compound; space group; system; functional; mean atomic volume [Å^3/atom]
Y6Ni2Zn; Immm, orthorhombic; spin polarisation off; r2SCAN+rVV10; 24.4
K2SnF6; P-3m1; -; r²SCAN; 15.2
RbK3Pt2C4; P3m1, trigonal; -; r2SCAN+rVV10; 23.9
Cr(BF4)F; C2; -; r2SCAN+rVV10; 11.5
PaUTiO6; Pc, monoclinic; -; PBE; 12.6
W5Os3B2C5; R3m, rhombohedral; -; r²SCAN; 10.7
Ta3Re2C3; I4/mmm, tetragonal; -; r²SCAN; 12.1
EuPtAs; I41md, tetragonal; -; r²SCAN; 22.2
Sr2CrWO6; I4/m, tetragonal; -; r2SCAN+U; 12.2
RhOsS3; R32, rhombohedral; -; r²SCAN; 16.3
ScReC2; P63/mmc; -; r²SCAN; 10.7
La4O4Te3I4; P2; -; r2SCAN+rVV10; 31.0
KNaNiH6; F-43m; -; PBE; 12.4
CoAsO4; I41md; -; r2SCAN+U; 8.9
Sr2N; R-3m, rhombohedral; -; r2SCAN+rVV10; 29.3
CrMn2Fe2B5; Cmcm, orthorhombic; -; PBE; 8.2